β-gallia (space group C2/m), complex of a Ga vacancy and H at an interstitial site, charge -1, spin 1/2, on the Ga site with 4 O at a mean 1.84 Å, about Cs symmetry, nucleus: O with 4 Ga at 1.87 to 2.09 Å, 2.74 Å from the atom with the most spin, mean of 2 alike | PBEsol on HSE06 geometries | isotropic ¹⁷O hyperfine coupling a: -2.08 MHz | axial ¹⁷O hyperfine coupling b (A∥ = a + 2b): -7.09 MHz | quadrupole coupling eQVzz/h of ¹⁷O: -2.19 MHz | net spin on the atom (in its Voronoi cell): 0.041 electrons
bixbyite indium sesquioxide, In vacancy, charge +2, spin 3/2, on the In site with 6 O at a mean 2.19 Å, about C2 symmetry, nucleus: O with 1 O at 1.31 Å and 1 In at 2.47 Å, 3.51 Å from the atom with the most spin, mean of 2 alike | r2SCAN on HSE06 geometries (remark: a lower, rearranged state exists; the state is in doubt; the ground state is unsure; in a test radical the isotropic part was over 25% off the all-electron value) | isotropic ¹⁷O hyperfine coupling a: -23.2 MHz | axial ¹⁷O hyperfine coupling b (A∥ = a + 2b): -27.3 MHz
rutile titania, Al substituting for Ti, charge +1, spin 1, about Cs symmetry, nucleus: O with 3 Ti at 1.95 to 1.96 Å, 2.73 Å from the atom with the most spin, mean of 4 alike | r2SCAN on HSE06 geometries (remark: in a test radical the isotropic part was over 25% off the all-electron value) | isotropic ¹⁷O hyperfine coupling a: -2.29 MHz | axial ¹⁷O hyperfine coupling b (A∥ = a + 2b): -2.42 MHz
alpha-Al2O3 (space group R-3c), Ga on Al's site, charge +1, spin 1/2, about C1 symmetry, nucleus: O with 3 Al at 1.87 to 1.95 Å and 1 Ga at 2.04 Å, 2.67 Å from the atom with the most spin | r2SCAN on HSE06 geometries (remark: in a test radical the isotropic part was over 25% off the all-electron value) | isotropic ¹⁷O hyperfine coupling a: -2.55 MHz | axial ¹⁷O hyperfine coupling b (A∥ = a + 2b): -4.85 MHz